Computed values

Crystal & Symmetry & Case & Functional & CBM depth below vacuum [eV] \\
\hline
rock-salt MgS & Fm-3m & (001) slab, film thickness 12.9 Å & DFT (PBEsol) & 2.80 \\